{"compound": "amorphous indium gallium zinc oxide with an atomic ratio of In:Ga:Zn = 2:1:3", "system": "Ga atom (bonded to 4 O; to 5 O without the defect; 2.41 Å from the defect) at an O vacancy (charge +2; the missing O was bonded to 1 In, 1 Ga and 2 Zn; nearest metals Zn at 2.1 Å, Zn at 2.3 Å, In at 2.4 Å, Ga at 2.4 Å and Zn at 3.3 Å)", "method": "r²SCAN", "remark": "not checked against measurements; a learned potential made the glass; without the cell's charged background, about 0.2 eV higher per unit of positive charge; with the core hole its sign may differ", "initial-state Ga 1s binding-energy shift (relative to its element's mean in the defect-free film) [eV]": 0.53, "initial-state Ga 1s binding-energy shift (relative to the same atom without the defect) [eV]": 0.47}
{"compound": "interstitially incorporated H close to where the SiO₂ film meets the 4H-SiC(11̄00) substrate", "system": "d = 1.8 Å from interface 2 into a-SiO₂, bonding: 1 O (q = +1), 1 O (q = -1)", "method": "HSE", "remark": "one site in one model; involves a charge that breaks a bond of the interface's own; the H stays a proton, with its electrons on the stack's own atoms; this method missed its lab check", "vertical level above valence band of 4H-SiC (charge 0 to -1) [eV]": 2.52, "relaxation energy after the vertical transition (charge 0 to -1) [eV]": 1.02, "vertical level above valence band of 4H-SiC (charge -1 to 0) [eV]": 0.63, "relaxation energy after the vertical transition (charge -1 to 0) [eV]": 0.88, "mass-weighted displacement ΔQ between the charge states (0/-1) [amu^½ Å]": 2.3}
{"compound": "amorphous indium gallium zinc oxide with an atomic ratio of In:Ga:Zn = 3:2:1", "system": "In atom (bonded to 5 O; 3.19 Å from the defect) at interstitial H (charge -1; as a hydroxyl; nearest metals Ga at 2.3 Å, Zn at 2.6 Å, In at 2.7 Å, Ga at 2.7 Å and Ga at 3.0 Å)", "method": "r²SCAN", "remark": "such values missed their lab check, which had only other elements; a learned potential made the glass; it may ionize in a larger cell; metals trap two of the electrons, and in HSE06 such forms are almost never as stable as charge +1", "quadrupole coupling C_Q of ¹¹⁵In [MHz]": -131, "field-gradient asymmetry η": 0.76}
{"compound": "SiH2I2 adsorbed on bare Ta(110)", "system": "coverage 0.81 per nm², reacted: split into SiH (on Ta), H (on Ta) and 2 × I (on Ta), 1 Si-H and 2 I-Si bonds opened", "method": "vdW-DF2", "remark": "the same calculation in r2SCAN+rVV10 missed its lab check", "reactive adsorption energy from the gas (negative if exothermic) [eV]": -5.10}